{"formula": "bond cleavage in CH3CH2OH* to yield CH3CHOH* and H* on Ir(111) with an acetylacetonate adlayer of 3.1 ligands nm⁻²", "case": "1.61 nm² cell, acac: acetylacetonate", "xc": "RPBE//rev-vdW-DF2", "remark": "the layer has a lower arrangement that the search missed; the search may have missed a lower arrangement of the layer", "Ea,app (from the gas-phase reactant) [eV]": 2.17}
{"formula": "Al(C2H5)3* → Al(C2H5)2* + C2H5* on F-precovered (9.9 nm⁻²) Al/Rh-terminated RhAl(110)", "case": "1.01 nm² cell", "xc": "rev-vdW-DF2", "remark": "this method missed its lab check on clean surfaces' barriers; the layer has a lower arrangement that the search missed; the surface itself rearranges; counts from the reactant's rearranged layer; the top may be too high, as its layer is in a higher form than the reactant's; the search may have missed a lower arrangement of the layer; may include a further rebuilding of the surface; any barrier to entering the layer is left out", "Ea,app (from the gas-phase reactant) [eV]": -2.15}
{"formula": "the reaction MoH2(EtCp)2* → MoH2(cyclo[C(CH2CH2)CHCHCHCH])(EtCp)* + H* on Mo(110) precovered with 9.1 NH per nm²", "case": "1.75 nm² cell", "xc": "optB88-vdW//rev-vdW-DF2", "remark": "the same calculation in rev-vdW-DF2 missed its lab check on clean surfaces' barriers; the layer has a lower arrangement that the search missed; the program warned about an electronic state; the layer rearranges into a higher form than its reference, and a lower one may exist", "Ea,app (from the gas-phase reactant) [eV]": -1.01, "difference in gas-referenced transition-state energy between the covered and clean surfaces (covered − clean) [eV]": 2.79}
{"formula": "H elimination from the amidinate complex Rh(Me-amd)(CO)2* to Rh(CH3NC(CH3)NCH2)(CO)2* + H* on the Si-covered (10.2 per nm²) (111) face of rhodium", "case": "1.57 nm² cell, Me-amd: N,N'-dimethylacetamidinate", "xc": "optB88-vdW//rev-vdW-DF2", "remark": "the same calculation in rev-vdW-DF2 missed its lab check on clean surfaces' barriers", "Ea,app (from the gas-phase reactant) [eV]": -2.07}
{"formula": "scission of surface-bound Co(CO)3(NO) into surface-bound Co(CO)3 and NO on the Co/Si termination of CoSi2(110)", "xc": "r2SCAN+rVV10//rev-vdW-DF2", "remark": "the same calculation in rev-vdW-DF2 missed its lab check; the saddle has no imaginary mode on a rigid slab; it probably has a faster way to split", "Ea,app (from the gas-phase reactant) [eV]": -2.74}
{"formula": "reaction Ru(cymene)(chd)* → Ru(cymene)* + chd* on Ru(10-15) precovered with 5.9 O per nm²", "case": "1.69 nm² cell, chd: 1,3-cyclohexadiene, cymene: p-cymene", "xc": "RPBE//rev-vdW-DF2", "remark": "the barrier may be far too high, as the path may not begin at the reactant's lowest pose; the layer rearranges into a higher form than its reference, and a lower one may exist; the search may have missed a lower arrangement of the layer", "Ea,app (from the gas-phase reactant) [eV]": 0.94, "difference in gas-referenced transition-state energy between the covered and clean surfaces (covered − clean) [eV]": 2.76}
{"formula": "the reaction SiI3OCH(CH3)2* → CH3CH(CH3)O* + SiI3* on Si/Ti-terminated Ti5Si3(0001)", "xc": "rev-vdW-DF2", "remark": "this method missed its lab check; the program warned about an electronic state; it probably has a faster way to split; further bonds break past the saddle", "Ea,app (from the gas-phase reactant) [eV]": -2.80}
{"formula": "reaction ScCp3* → ScCp2* + (Cp)* on Al/Sc-terminated Al3Sc(111) precovered with 2.5 (Cp) per nm²", "case": "2.03 nm² cell", "xc": "RPBE//rev-vdW-DF2", "remark": "any barrier to entering the layer is left out; only an estimate, as no saddle converged", "Ea,app (from the gas-phase reactant) [eV]": 1.65}
{"formula": "the reaction Ni(EtCp)2* → Ni(cyclo[C(CHCH3)CHCHCHCH])(EtCp)* + H* on Ni/Si-terminated NiSi(111) precovered with 3.9 I per nm²", "case": "1.54 nm² cell", "xc": "optB88-vdW//rev-vdW-DF2", "remark": "the same calculation in rev-vdW-DF2 missed its lab check on clean surfaces' barriers; the layer rearranges into a higher form than its reference, and a lower one may exist; any barrier to entering the layer is left out", "Ea,app (from the gas-phase reactant) [eV]": -0.98}
{"formula": "decomposition of SiH2I2* to SiH2I* + I* over silicon-terminated Mo3Si(110) with preadsorbed fluorine (14.8 atoms/nm²)", "case": "1.35 nm² cell", "xc": "r2SCAN+rVV10//rev-vdW-DF2", "remark": "the same calculation in rev-vdW-DF2 missed its lab check on clean surfaces' barriers; the layer has a lower arrangement that the search missed; the surface itself rearranges; counts from the reactant's rearranged layer; the top may be too high, as its layer is in a higher form than the reactant's; may include a further rebuilding of the surface; only an estimate, as no saddle converged", "Ea,app (from the gas-phase reactant) [eV]": 1.80}